We ran r2SCAN+rVV10 on the reaction Si-N + NH3 → Si-NH2 + H-N of one molecule with one Si-N bond in amorphous Si4O5N2 (at one 1.84 Å bond picked for a low transition state and for a low product, with the attacked Si bonded to 3 O and 1 N, and the leaving N to 3 Si at angles of 110° and 142° to the bond) (remark: a learned potential made the glass; the molecule falls apart with no barrier) and found that its ZPE-corrected minus uncorrected reaction energy (both measured from the free gas and the empty glass) is 0.13 eV.

When the ligand transfer F* + Sn(acac)2 → acac* + SnF(acac), which hands acac to a top Hf atom (originally bonded to 5 F and 3 O) on surface-fluorinated monoclinic HfO2(-111) (F coverage: 18.3 atoms/nm²) (periodic surface cell, 1.31 nm² in area) is calculated with RPBE//r2SCAN+rVV10 (remark: r2SCAN+rVV10 missed its lab check on barriers; a lower path may exist; the starting site has a lower form; the surface is metastable, as it has a lower form), the overall activation energy with desorption included, taken as the largest climb from any state to a later one is 1.11 eV.